Simulation summary

Within HISS, O vacancy close to the Ge(001)/Al₂O₃ interface (defect 1.4 Å deep in amorphous Al₂O₃ from its interface (no. 1) with the top surface of (001)-oriented Ge, at a site with bonds to 1 Al and 1 Ge) (remark: one site in one model; a metastable level in HSE06; includes a wider rearrangement of the stack; the carrier is trapped on other atoms nearby; not converged with the cell's size; a lower structure may be missing; the same calculation in HSE06 missed its lab check) is found to have a thermodynamic transition level ε(+2/+1) relative to the Ge valence band maximum of 0.52 eV.
three-coordinated Ge defect (2 × Ge, 1 × O neighbors) near the interface of Ge(001) with HfO₂ (0.3 Å inside the Ge from interface 2, where its bottom (001) surface meets HfO₂) was studied in TASK (remark: one site in one model; one charge is only metastable; the same calculation in HSE06 failed its lab check on Si and SiC), where its thermodynamic transition level ε(+1/0) relative to the Ge valence band maximum equals -0.39 eV.
interstitial H near the Ge(001)/GeO₂ interface (d = 6.3 Å into Ge from interface 1, 2-fold Ge coordination for q = +1, 1-fold for q = -1) was studied in HSE06 (remark: one site in one model; a metastable level; its depth differs with its charge; this method missed its lab check), where its thermodynamic transition level ε(0/-1) relative to the Ge valence band maximum equals 0.14 eV, its trap level depth Ec − Et for the 0/-1 transition, relative to Ec of germanium equals 0.52 eV, its (0/-1) charge transition level above the VBM of amorphous GeO₂ equals 3.67 eV and its energy from the 0/-1 transition level up to the amorphous GeO₂ CBM equals 1.52 eV.
interstitial H near the interface of pseudomorphic Ge on Si(001) (2.7 Å into the Si from interface 1, bonded to 1 Ge + 1 Si at charge +1, bonded to 1 Si at charge -1) was studied in HISS (remark: one site in one model; a metastable level in HSE06; its depth differs with its charge; the same calculation in HSE06 missed its lab check), where its thermodynamic transition level ε(+1/0) relative to the Ge valence band maximum equals 0.23 eV.